Simulation summary

MgO (space group #225), struck Mg lattice atom, one simulation of a primary knock-on atom with 6 bonds to oxygen, 0 K cell of 184 atoms, launched with 117 eV roughly 3° off [100] and 3° from head-on toward a bonded neighbor, launch line passing 0.1 Å from the oxygen atom 2.1 Å ahead by HSE06 on r2SCAN geometries (remark: not checked against measurements) => energy stored in the relaxed damage 9.75 eV
substitutional N on the O site in amorphous Ga-Zn-O (Ga:Zn = 1:1), site: O, original bonds: O–Ga 1.84 Å, O–Ga 1.86 Å, O–Zn 1.94 Å by DD-PBE0 (remark: a learned potential made the glass; not checked against measurements, and a related check on crystals missed; a single hole may be bound too weakly; one site in one model) => effective correlation energy U 0.74 eV
substitutional N on the O site in amorphous In-Ga-O (In:Ga = 1:1), in place of an O atom that was bonded to Ga at 1.84 and 1.85 Å and In at 2.18 Å, Fermi level at the bottom of the conduction band, with 1/2 N$_{2}$ and 1/2 O$_{2}$ as references by HISS (remark: a learned potential made the glass; not checked against measurements, and a related check on crystals missed; a single hole may be bound too weakly; one site in one model) => formation energy (charge 0) 4.79 eV
amorphous In-Ga-Zn oxide (In:Ga:Zn = 5:1:6), Zn atom (bonded to 4 O; 3.13 Å from the defect) at interstitial H (charge -1; as H on metal; nearest metals Zn at 1.7 Å, In at 2.0 Å, In at 2.6 Å, Zn at 3.0 Å and Ga at 3.1 Å) by r2SCAN meta-GGA (remark: such values missed their lab check; a learned potential made the glass; usually not the lowest form at this charge) => quadrupole coupling C_Q of ⁶⁷Zn 31.8 MHz, field-gradient asymmetry η 0.63